Calculated properties

HSE06 ΔSCF gives a Hf atom (bonded to 5 O at 1.98 to 2.26 Å and 1 Hf at 3.23 Å; 1.8 Å from the defect's centre; 1.6 Å into the monoclinic HfO2 from the interface) at an O vacancy (charge 0; 0.8 Å into the monoclinic HfO2 from the interface) in a stack of monoclinic HfO2(001) on amorphous SiO2 (remark: atoms' shifts narrowly missed their lab check; one small model of the interface; the frozen core made Hf's shifts 21% too large in test molecules) a Hf 4f binding energy shift with respect to the same atom without the defect of -0.11 eV.